a Si dangling bond (backed by three N) near the interface of Si3N4 on the polar faces of Al0.25Ga0.75N, 5.1 Å into the amorphous Si3N4 from interface 2, the N face, (000-1), of Al0.25Ga0.75N against Si3N4, total charge 0, reaction: among the atoms of Si-H + NH3, a step that breaks Si-H, Si-H and N-H and forms Si-H, Si-H and H-N by DFT-HSE06 (remark: one path at one site in one model; a more direct path may be much lower; not checked against measurements) → E(TS) w.r.t. isolated passivated site (q = 0) + gas-phase NH$_{3}$ 2.56 eV